Computed values

When the Rh(001)–MgF2(101) interface is calculated with r2SCAN+rVV10 (remark: this method failed a lab check: a work of adhesion's change between two substrates), the work of separation W_sep is 0.740 J/m², the adhesion energy W_ad (capped at twice the metal's surface energy) is 0.745 J/m² and the equilibrium wetting angle θ_eq is 139 °.
We ran r2SCAN+rVV10 with HSE06 band edges on KF(100) grown on Rb2HgO2(001) and found that its barrier height for holes going from KF to Rb2HgO2 is -3.36 eV and its barrier height for electrons going from Rb2HgO2 to KF is 1.65 eV.
When the (1 0 3) perovskite TaSrO2N surface (I4/mcm) is calculated with r²SCAN, the surface energy per unit area is 1.4 J/m².
We ran r2SCAN+rVV10 with HSE06 band edges on a TaB2(10-11) contact on MgB4(100) (remark: this method failed a lab check: a barrier's change between two metals on one substrate) and found that its n-type Schottky barrier height is 0.984 eV and its p-type Schottky barrier height is -0.310 eV.
We ran r2SCAN with HSE06 band edges on Zr5Si3 on ZnS(110) (remark: this method failed a lab check: a barrier's change between two contacts on one III–V crystal; this method failed a lab check: a barrier's change between two nitrides or other such compounds on Si or Ge) and found that its n-type Schottky barrier height is 1.04 eV and its p-type Schottky barrier height is 2.32 eV.
When NbC(100) on Al(100) is calculated with r2SCAN+rVV10, the work of separation W_sep is 1.63 J/m², the shortest distance across the interface is 2.23 Å and the contact potential difference Φ(NbC) − Φ(Al) is -0.644 eV.
We ran r2SCAN+rVV10 on P-3m1 MgO2H2(0001) on C2/m MnPS3(001) and found that its work of separation W_sep is 0.248 J/m², its shortest distance across the interface is 2.42 Å and its potential step due to the interface dipole is -0.118 eV.
When Fd-3m LaRu2(100) on Fm-3m NaCl(100) is calculated with r2SCAN+rVV10, the shortest distance across the interface is 2.48 Å and the potential step due to the interface dipole is 1.00 eV.
We ran r2SCAN+rVV10 on InSe(0001) [P6_3/mmc] on InS(100) and found that its work of separation W_sep is 0.113 J/m², its shortest distance across the interface is 3.49 Å and its potential step due to the interface dipole is 0.0669 eV.
We ran r2SCAN+rVV10 on SrTl(100) on NaF(100) (remark: this method failed a lab check: work of separation) and found that its work of separation W_sep is 0.259 J/m².
We ran PBEsol on Nd2PtSi3 (Fmmm) and found that its atomic volume is 20 Å³ per atom.
We ran a dielectric-dependent hybrid + spin-orbit coupling on the junction between PbTiO3 and CaZrO3 on PbTiO3(001) and found that its barrier height for holes going from PbTiO3 to CaZrO3 is 1.44 eV, its calculated band gap of PbTiO3 is 2.47 eV and its calculated band gap of CaZrO3 is 6.22 eV.